Computed values

H_i defect in amorphous Ga-Zn oxide, cation ratio Ga:Zn = 5:1 / r2SCAN meta-GGA (remark: a learned potential made the glass; the activation energy is too high, to judge by measurements) / sample-to-sample σ of the long-range E_m referenced to the deepest site, q = +1 0.26 eV
transition structure for formation of ZrClF₃ and SiCl₃F via gas-phase ligand exchange of ZrF₄ with SiCl₄, reaction path with spin multiplicity 1 / ωB97X-D3(BJ) / magnitude of ν_imag 63 cm-1 / Zr···Cl separation in the additional bonding contact between the reactants 2.82 angstrom / Mayer bond order (MBO) of the additional Zr–Cl bond linking the reactants 0.30 / Hirshfeld partial charge summed over the first reactant's atoms -0.10 e
aqueous conversion of [Sn(HSO4)(H2O)4]⁺ (roughly square pyramidal, singlet, ligand bound by 1 sulfuryl O, protonated at sulfuryl O) to [Sn(HSO4)(H2O)3]⁺ (seesaw, singlet, ligand bound by 1 sulfuryl O, protonated at sulfuryl O), balanced by liquid water; ligand, in any protonation state: sulfate / r2SCAN-D4/SMD//B3LYP-D4 with no outer waters (remark: not checked against measurements) / ΔG° at 25 °C -6.3 kJ mol⁻¹
(101) surface of α-cristobalite SiO₂ with 4.9 Q³ silanols/nm², loss peak (mostly the O-H stretch of weakly hydrogen-bonded OH bonded to Si) in the infrared difference spectrum (after less before, reacting groups only, field normal to the surface, 20 cm-1 line width) of the step O-MoCl4* + BEt3 → O-MoEtCl3* + BEt2Cl (earlier: MoCl5 binds at O-H and loses Cl as HCl), computational cell 1.6 nm² in area / r2SCAN+rVV10 (remark: such values missed their lab check in r2SCAN+rVV10; the product may have lower forms) / harmonic vibrational frequency 3677 cm-1
decomposition of Si₃H₈* to SiH₃SiH₂SiH₂* + H* on Ni/Si-terminated NiSi(111) preloaded with 1.9 (Cp)/nm², slab area 1.54 × 10⁻¹⁴ cm² per cell / RPBE//rev-vdW-DF2 (remark: getting through the layer probably has a higher barrier; the reactant is unbound in this method, so this means little) / energy barrier for the surface reaction from the adsorbed initial state 0.24 eV
reaction SiH₃Cl* → SiH₂Cl* + H* on Ni-terminated δ-Ni₂Si(100) (axes b < a < c) precovered with 13.4 Si per nm², slab area 1.05 × 10⁻¹⁴ cm² per cell / optB88-vdW//rev-vdW-DF2 (remark: the same calculation in rev-vdW-DF2 missed its lab check on clean surfaces' barriers; the surface itself rearranges; it binds differently on the clean surface) / transition-state energy relative to that on the clean surface, both referenced to the gas phase 1.86 eV
SiGe (F-43m) with 6.25% of the Si atoms replaced by S (1.5×10²¹ cm⁻³), ordered alloy, neutral dopants in a periodic supercell, undoped r2SCAN lattice parameters, -43m site symmetry, without SOC / HSE06 on r2SCAN geometries (remark: not checked against measurements; another form is close in energy, and other methods may prefer it; its carriers are neither clearly free nor bound) / host-core-aligned shift of the valence band maximum (VBM) with doping -0.200 eV / spectral weight retained by the valence band edge 91 % / proportion of the VBM wavefunction residing on S 3.1 %
germanium (100) surface in the 2×1 reconstruction with one hydrogen atom at each end of every dimer, etch step (*Ge)2(*GeH)Ge• + CF4(g) → (*Ge)2(*GeH)GeF + CF3(g) (the dangling bond taking F from CF4), simulation box with 1.28 nm² in-plane area / HSE06-D3(BJ)//r2SCAN+rVV10 (remark: its k-points omit Γ, so the gap may be too wide) / theoretical initial thin-slab band gap including surface states 1.09 eV / E_HOMO − E_vac of the slab before reaction -5.11 eV / lowest unoccupied orbital energy of the initial slab on the absolute vacuum scale -4.02 eV / theoretical thin-slab energy gap at the reaction saddle point, taking surface states into account 1.10 eV / theoretical E_LUMO − E_HOMO of the reacted thin slab (surface states counted, any gas product removed) 1.75 eV / vacuum-aligned highest occupied level of the product slab, free of gaseous products -5.42 eV
layered hexagonal (held flat) ZnO with Na on 16.7% of the cation sites and In on 16.7% of the cation sites, stress-free, one quasi-random Zn32Na8In8O48 cell / r2SCAN+rVV10 / mean Bader net atomic charge on zinc 1.30 e / mean Bader net atomic charge on sodium 0.85 e / mean Bader net atomic charge on indium 1.87 e / mean Bader net atomic charge on oxygen -1.32 e
sapphire (Al₂O₃), pair made of a C-for-O substitution and a Si-for-Al substitution, charge +1, spin 1, about C1 symmetry, nucleus: O with 4 Al at 1.85 to 2.03 Å, 2.58 Å from the atom with the most spin / HSE06 hybrid DFT / net p-electron spin within the atom's projector augmented-wave sphere 0.055 electrons
gaseous Cu(OH)(iPr-amd), name: (N,N'-diisopropylacetamidinato)(hydroxo)copper / B2GP-PLYP-D3(BJ)//ωB97X-D3(BJ) (remark: not checked against measurements; the double hybrid and the other functionals disagree) / vertical electron affinity EA_v 1.66 eV / electron affinity (adiabatic, anion rearranged) 2.96 eV
Al4Sb3As in P-43m, Ca on Al's site, an ordered alloy, with the pure elements as reservoirs / HSE06 hybrid DFT (remark: not checked against measurements) / ΔH_f (E_F = E_VBM + E_g/2) 0.21 eV / stable charge state q at midgap E_F -1 e / formation energy E_f of the defect with charge -1 for a Fermi level at the top of the valence band 0.92 eV